Calculated properties

With transition-state theory on r²SCAN+rVV10 (no better than guessing on published processes), we obtain for the initial uptake of bis(tert-butylimido)bis(dimethylamido)molybdenum with no inhibitor on bare (100) face of TiN vs. amorphous Al₂O₃ with 7.2 OH per nm² (precursor pressure at the surface 10 Pa) (remark: this method missed its lab check on sticking probabilities; first steps on ideal surfaces, not a film's selectivity; one patch of a glass that a learned potential made; the slab has a lower form; this approach missed its lab check on selectivity; uptake on TiN(100) may be too high) an orders of magnitude in uptake-rate ratio, TiN(100) over Al₂O₃, at 150 °C of 0.0, an orders of magnitude in uptake-rate ratio, TiN(100) over Al₂O₃, at 250 °C of 0.0 and an orders of magnitude in uptake-rate ratio, TiN(100) over Al₂O₃, at 350 °C of 0.6.